{"formula": "4H-silicon carbide", "case": "Ni_Si, 4H polytype, charge -2, spin 1, on the hexagonal site of Si, about C3v symmetry, nucleus: C with 3 Si at 1.81 Å and 1 Ni at 2.03 Å, 2.03 Å from the atom with the most spin", "xc": "HSE", "isotropic ¹³C hyperfine coupling constant [MHz]": -2.58, "b(¹³C) (where A∥ = a + 2b) [MHz]": 0.83, "spin-up minus spin-down electron count in the atom's Voronoi cell [electrons]": 0.023, "site-projected net spin of s character (PAW sphere) [electrons]": -0.001, "p-orbital spin population in the atom's PAW sphere [electrons]": 0.007}